Calculated properties

ZnHgMgSe3 (Cm) / PET-OMAD-S (machine-learned potential) (remark: without LO-TO splitting) / highest optical phonon frequency at Γ: 281 1/cm